DFT results

Sr2N (R-3m), (11-20) surface, 5.7 Å film | r²SCAN+D3(BJ) | D(E) averaged from about 0.2 eV below to about 0.2 eV above E_F 0.589 states/eV per atom
hcp Pb (P63/mmc), (0001) surface, 11.9 Å film | DFT (PBE) | D(E) averaged from about 0.2 eV below to about 0.2 eV above E_F 0.546 states/eV per atom
TiWCr2C2 (1 1 0) (No. 99), film thickness 6.4 Å | DFT (PBEsol) (remark: doubtful) | D(E) averaged from about 0.2 eV below to about 0.2 eV above E_F 0.710 states/eV per atom
Ti2AlC MAX phase (P63/mmc) | optB88-vdW | D(E) averaged from about 0.2 eV below to about 0.2 eV above E_F 0.338 states/eV per atom